Computed values

We ran HSE06 on Y$_{W}$ in WAs$_2$ (tungsten diarsenide) [C2/m] (1 out of 12) and found that its ΔE$_{sub}$ is -1.34 eV.